Simulation summary

## Hf4Ir2Cu3 [P-3m1], 193Ir Mössbauer parameters
r2SCAN results
isomer shift against Ir metal (Ir): 2.52 mm/s

## Ac(OH)S [P3m1]
HSE06 results
calculated least direct gap: 2.99 eV
calculated band gap with spin-orbit coupling: 2.88 eV
calculated least direct gap with spin-orbit coupling: 2.88 eV

## Ba2CuAl [R3m]
r²SCAN+rVV10 results
site moments (Al): 0.04 μB

## Hf2Se3S [Pmn21]
r²SCAN+rVV10 results
nearest neighbours (Hf–S): 2.54 Å
nearest neighbours (Hf–Se): 2.66 Å